DFT results

formula, symmetry, system, theory, remark, result, experimental value
tetragonal AuInSe2, I-42m, "gap: G0W0, wavelength: 248, thickness: 500", r²SCAN with independent particles and G0W0's gap, -, difference in optical absorption threshold between polarizations 0.20 eV; absorption coefficient at 248 nm 108.44 per μm; photovoltaic efficiency limit for an absorber thickness of 500 nm 4.2 %; ε∞ (IPA) 6.86; Abbe's number 9.8, -
NdGaC, C2/m, -, linear response in r²SCAN, -, electron-phonon coupling constant 0.23, -
YScB4, P6/mmm, -, r2SCAN meta-GGA, -, cell volume per atom 11 Å³/atom, -
rhombohedral Dy2Fe14Al3(10-11) slab, R-3m, -, r2SCAN meta-GGA, -, work function φ 3.9 eV, -
trigonal Tb3P2Se, P-3m1, -, r2SCAN meta-GGA, -, ρ 7.28 g cm⁻³; formation energy with respect to competing phases -7 meV per atom; density of states at the Fermi energy 0.20 per eV per atom, -
NaCrGe2O6 pyroxene, -, "temperature: 300, mass of: Na, mass: 7.0", "Boltzmann equation in r²SCAN+U, with Na's mass set to 7", without scattering by spins, "lattice thermal conductivity along the b axis at 300 K (BTE, r2SCAN+U) with the atomic mass of one element modified 5.41 W/m-K; lattice thermal conductivity along the c axis at 300 K (BTE, r2SCAN+U, one element's mass altered) 7.86 W/m-K", -
rhombohedral NaBiTe2, R-3m, -, r²SCAN's bands fitted to HSE06's (with spin-orbit coupling), -, bandgap of the input band structure (HSE06 with SOC) 0.75 eV, -
tetragonal Mn2Fe3Ge, I41/amd, -, "r²SCAN, from the optical spectrum", -, intraband plasma frequency 4.51 eV, -
Zr3TlO, Cmcm, -, r2SCAN meta-GGA, -, cell volume per atom 19 Å³/atom, -
wolframite-type manganese molybdate, P2/c, -, r²SCAN+U, -, "MFP above which phonons contribute half of κL at 300 K from the Boltzmann transport equation with r²SCAN+U 11.5 nm; four-phonon contribution to the total scattering rate of heat-carrying phonons at 300 K (BTE, r2SCAN+U) 5.9 %; increase in κL for isotopically pure versus natural material at 300 K in r2SCAN+U 0.65 %", -
tetragonal Nd2PbO, P4/nmm, -, r2SCAN meta-GGA, -, phonon MFP at 50% of cumulative κL at 300 K from the Boltzmann transport equation with r2SCAN 31.6 nm; relative weight of four-phonon processes in the scattering of heat-conducting phonons at 300 K (r2SCAN Boltzmann transport) 15.9 %, -
MgBeTe2, I-42d, -, r²SCAN+rVV10, -, G 23 GPa; Young's modulus (Y) 59 GPa, -
hexagonal ScCo6Ge6, P6/mmm, -, r2SCAN meta-GGA, -, calculated Eg 0.0 eV, -
orthorhombic HfTi2Sn, Cmcm, -, "r²SCAN, for the best-conducting or the mean polarisation", above a zero of ε1 at 0.16 eV that is too damped to count, energy of the first plasmon for the polarisation of highest conductivity or averaged over polarisations 17.07 eV, -
monoclinic Co7Al3, C2/m, -, r2SCAN meta-GGA, -, net magnetic moment μ 1.1 Bohr magnetons per atom, -
monoclinic LuCd4O(BO3)3, Cm, -, HSE06 hybrid DFT, -, calculated Eg 3.7 eV, -
ferroelectric lithium tantalate, R3c, -, an optimally tuned hybrid with spin-orbit coupling, -, calculated Eg 5.9 eV, band gap = 4.7 eV
monoclinic CaMg3GeN4(2 0 -1) slab, Cm, -, r2SCAN meta-GGA, -, specific surface energy 1.5 J m⁻², -
monoclinic Pd5Ge2, C2/c, -, r²SCAN with the coupling to phonons, -, "r2SCAN electronic specific heat coefficient γ, including any spin-orbit correction 7.41 mJ/(mol K²)", -
wurtzite-derived Mg2SbN3, -, -, r2SCAN meta-GGA, -, ρ 4.35 g cm⁻³; formation energy with respect to competing phases -14 meV per atom; cohesive energy per atom 3.92 eV/atom, -
monoclinic InGaSnO5, P2/m, -, HSE06 hybrid DFT, -, formation energy from the elements -1.8 eV/atom, -
chalcopyrite CuBS2, -, -, ensemble Monte Carlo (on r²SCAN's valleys corrected by HSE06), -, "v_drift (electrons, F = 100 kV/cm) 1.48 10⁷ cm/s", -
Sc2Cu2In, P4/mbm, -, r2SCAN meta-GGA, -, cell volume per atom 18 Å³/atom, -
AlB2-type scandium diboride, -, -, "r²SCAN, for the best-conducting or the mean polarisation", -, photon energy at which the interband ε2 reaches 1 for the best-conducting or the mean polarization 1.24 eV; energy of the first plasmon for the polarisation of highest conductivity or averaged over polarisations 1.40 eV, -